Calculated properties

PBEsol predicts that IrB (iridium boride) (space group #187) has a resistivity times mean free path, ρλ (in the basal plane) of 8.424 10⁻¹⁶ Ω m², a resistivity times mean free path, ρλ (along c) of 22.61 10⁻¹⁶ Ω m² and an energy relative to the P4/nmm structure of -7.51 meV/atom.
PBEsol gives Mo₂N (molybdenum nitride) (space group #166) a resistivity times mean free path, ρλ (in the basal plane) of 8.615 10⁻¹⁶ Ω m² and a resistivity times mean free path, ρλ (along c) of 12.21 10⁻¹⁶ Ω m².